Q: What does DFT (PBE) give for RuNiSi$_{4}$(101) (No. 123) (6.4 Å thick film)?
A: The electronic DOS in a window of about ±0.2 eV centered on the Fermi energy is 0.441 states/eV per atom.

Q: What does PBE+D3(BJ) give for an isolated sheet of 2H-tantalum disulfide (3-layer)?
A: The electronic DOS in a window of about ±0.2 eV centered on the Fermi energy is 0.740 states/eV per atom.

Q: What does DFT (PBE) give for Si$_{2}$CGe (No. 160)?
A: The electronic DOS in a window of about ±0.2 eV centered on the Fermi energy is 0.126 states/eV per atom.

Task: estimate the DFT (PBEsol) result for Hf$_{3}$CN$_{2}$(010) (No. 71) (4.6 Å thick film).
Answer: electronic DOS in a window of about ±0.2 eV centered on the Fermi energy 0.344 states/eV per atom

Task: estimate the DFT-LDA result for the (001) surface plane of indium bismuthide (InBi) (No. 129) (5.0 Å thick film).
Answer: electronic DOS in a window of about ±0.2 eV centered on the Fermi energy 0.386 states/eV per atom

Q: What does optB86b-vdW give for a sheet of TaSTe (R3m) (2 layers)?
A: The electronic DOS in a window of about ±0.2 eV centered on the Fermi energy is 0.952 states/eV per atom.

Q: What does DFT (PBE) give for Pd$_{2}$In$_{3}$(10$\bar{1}$0) (No. 164) (4.0 Å thick film)?
A: The electronic DOS in a window of about ±0.2 eV centered on the Fermi energy is 0.840 states/eV per atom.

Q: What does optB88-vdW give for ZrNbN$_{2}$(11$\bar{2}$0) (No. 187) (9.2 Å thick film)?
A: The electronic DOS in a window of about ±0.2 eV centered on the Fermi energy is 0.564 states/eV per atom.

Q: What does DFT (PBEsol) give for the (001) surface of FeB (Pnma) (4.0 Å film)?
A: The electronic DOS in a window of about ±0.2 eV centered on the Fermi energy is 0.412 states/eV per atom, the spin polarization near E$_{F}$ is -34.32 % and the largest local spin magnetic moment μ$_{spin}$ is 2.312 Bohr magnetons.

Task: estimate the DFT (PBE) result for the (10$\bar{1}$0) surface plane of dihafnium sulfide (Hf$_{2}$S) (No. 194) (8.8 Å thick film).
Answer: electronic DOS in a window of about ±0.2 eV centered on the Fermi energy 0.875 states/eV per atom

Q: What does DFT (PBE) give for the (110) surface of RuIr (P4/mmm) (5.7 Å film)?
A: The electronic DOS in a window of about ±0.2 eV centered on the Fermi energy is 1.374 states/eV per atom.

Task: estimate the DFT (PBE) result for the (010) surface of Ag2CuSn (P21/m) (7.0 Å film).
Answer: electronic DOS in a window of about ±0.2 eV centered on the Fermi energy 0.372 states/eV per atom